Calculated properties

Ga2InCa2GeSi2O12F [P21/m, monoclinic] was studied in DFT (r2SCAN), where its holes' least distance to the next band, among the states near their edge equals 0.00 eV, its hole mass in the lightest direction equals 5.84 mₑ and its holes' distance to the next band at their edge equals 0.09 eV.